Computed values

We ran B3LYP-D4/C-PCM with 12 explicit outer waters on aqueous [Al(C2H6O7P2)(H2O)5]⁺ (octahedral, singlet, ligand bound by 1 phosphoryl O, protonated at alcohol O and phosphoryl O ×2; ligand, in any protonation state: 1-hydroxyethane-1,1-diphosphonate) and found that its mean Al–O_phosphoryl distance is 1.847 Å, its mean Al–O(water) bond distance is 1.914 Å, its number of solute–outer water hydrogen bonds with the solute as donor is 10 and its number of solute–outer water hydrogen bonds with the solute as acceptor is 6.